1. Ni4Pt2Fe3Mn3 (P2/m): PBEsol+DMFT calculated E_g 0.00 eV
2. Ba2FeTaO6 (P4/mmm), -0.8% biaxial strain in the (001) plane: DFT (LDA) (remark: not the ground state) average DOS within approximately ±0.2 eV of the Fermi level 0.241 states/eV per atom, degree of spin polarisation around E_F -50.75 %, largest single-site spin moment (m_max) 3.228 μB
3. W3Mo2Ru3 (Pm), at 5 GPa: DFT (LDA) average DOS within approximately ±0.2 eV of the Fermi level 0.997 states/eV per atom
4. Ga4In3P5As2 (R3m), -3% biaxial strain in the (0001) plane: DFT-r2SCAN out-of-plane strain normal to (0001) 1.490 %
5. scheelite ZrGeO4, -0.5% biaxial strain in the (001) plane: rigid-ion Morse (force field) strain-induced change in total energy 1.007 meV/atom, average in-plane normal stress (+ tensile, − compressive) -3.094 GPa
6. Na6Cs3SbAs2O12 (I222): DFT-r2SCAN volume per atom 17.2 Å³ per atom
7. CoFeSc2 (P4/mmm): DFT (LDA) net spin moment 0.11 Bohr magnetons per atom
8. In2NaAgTe4 (I-42m): TASK m_e* 0.18 mₑ
9. ZrGe (P63/mmc), started as wurtzite: DFT-PBEsol enthalpy of formation -0.36 eV atom⁻¹
10. NiAgI4 (C2), +3% shear strain between [010] and [100]: DFT (LDA) net spin moment 0.00 Bohr magnetons per atom
11. Cs2Rb2KCuBi2 (R-3m): DFT-r2SCAN (remark: doubtful) m_h* (harmonic average over directions) 1.927 mₑ
12. Hf2Si (Pnma): DFT-PBEsol volume per atom 18.5 Å³ per atom
13. ErKO2 (R-3m): vdW-DF2 (remark: doubtful: the cells may be in different spin or electronic states, so their differences needn't come from the stated change) largest single-site spin moment (m_max) 2.824 μB
14. ZnRh2Hf2 (Immm): DFT-PBEsol enthalpy of formation -0.66 eV atom⁻¹
15. FeSi-type RuSi, +2.4% uniaxial strain along [110], other dimensions held: PET-OMAD-S (machine-learned potential) strain-induced change in total energy 7.216 meV/atom, uniaxial stress (tension positive) 7.369 GPa
16. Sr2Fe4GeP3 (Amm2): DFT-HSE06 calculated E_g 0.00 eV